With B3LYP-D4/C-PCM with 12 explicit outer waters, we obtain for Hf(C$_2$H$_4$NO$_2$)(OH)(H$_2$O)$_4$²⁺ (aq) (pentagonal bipyramidal, singlet, ligand bound by 1 O on N and 1 carbonyl O, protonated at amide N; ligand, in any protonation state: acetohydroxamate) a mean bond length from Hf to the ligand's O on N of 2.173 Å, a mean Hf–O=C bond length of 2.221 angstrom, a mean Hf–OH bond distance of 1.945 angstrom, an average Hf–O distance to the coordinated water molecules of 2.222 angstrom, a number of H-bonds donated to outer-shell waters of 8 and a total number of HBs accepted from the outer solvating waters of 3.